First-principles data

formula & system & theory & remark & ionisation energy of the positively polarised face [eV] & E_vac − E_CBM at the negative polar face [eV] & theoretical band gap Eg (counting any surface states) [eV] \\
\hline
a free-standing (111) film of 5 cation layers cut from polar orthorhombic (Pca21) Hf0.5Zr0.5O2 & polar axis c, Hf and Zr in alternate planes, with 4 × (O replaced by NH) on each face per 45 Å² cell & r²SCAN+rVV10 & not checked against measurements; sensitive to the arrangement of H; the k-mesh can miss a band edge & 3.96 & 2.33 & 2.9 \\